calciotantite (CaTa$_4$O$_{11}$) | r2SCANh | magnetization M: 0.0 μ_B/atom
Ag$_2$CdZn (P4/mmm, #123) | DFT-r2SCAN | magnetization M: 0.0 μ_B/atom
Fe3P (I-4) | DFT-r2SCAN | magnetization M: 1.7 μ_B/atom [experiment: saturation moment per atom 1.38 μB]
RbAg2AsO4 (I-42m) | DFT-r2SCAN | magnetization M: 0.0 μ_B/atom
Cs$_2$MgInBr$_6$ (Fm$\bar{3}$m, #225) | r2SCAN+rVV10 | magnetization M: 0.0 μ_B/atom
CsAlS$_2$ (C2/c, #15) | r2SCAN+rVV10 | magnetization M: 0.0 μ_B/atom
AuInO$_2$ (P6$_3$/mmc, #194) | DFT-r2SCAN | magnetization M: 0.0 μ_B/atom
YMoN$_2$ (Pnma, #62) | DFT-r2SCAN | magnetization M: 0.0 μ_B/atom
LiSrB3S6 (Cc) | r2SCAN+rVV10 | magnetization M: 0.0 μ_B/atom
Sc$_3$IrAg$_2$ (P$\bar{3}$m1, #164) | DFT-r2SCAN | magnetization M: 0.0 μ_B/atom
Nb$_6$FeAl (Pm$\bar{3}$, #200) | DFT-r2SCAN | magnetization M: 0.0 μ_B/atom
Er$_2$NCl$_2$ (P$\bar{3}$m1, #164) | rev-vdW-DF2 (remark: 4f moments left out) | magnetization M: 0.0 μ_B/atom
SrMnTeO$_6$ (P312, #149) | r2SCAN+U | magnetization M: 0.0 μ_B/atom
SiO$_2$ (silicon dioxide) (I$\bar{4}$2d, #122) | r2SCAN+rVV10 | magnetization M: 0.0 μ_B/atom
Y$_3$AuO (Pnma, #62) | r2SCAN+rVV10 | magnetization M: 0.0 μ_B/atom
Pd$_3$Pt$_2$ (I4/mmm, #139) | DFT-PBEsol | magnetization M: 0.0 μ_B/atom